Compound	System	Functional	Remark	Result
C_O near the a-Al2O3/a-InGaZn4O7 interface	d_int = 0.3 Å (in a-Al2O3, from interface #1)	HSE06	one site in one model; one charge is only metastable; this method missed its lab check	E(0/-1) − E_V, with E_V of amorphous InGaZn4O7 3.07 eV
Si_Hf near the a-HfO2/a-InGaZn4O7 interface	interface 1, depth 2.5 Å into a-HfO2, 7 oxygen neighbors	r2SCAN	one site in one model; a metastable level in HSE06; includes a wider rearrangement of the stack; not converged with the cell's size; the same calculation in HSE06 missed its lab check	E(+1/0) − E_V, with E_V of amorphous InGaZn4O7 0.55 eV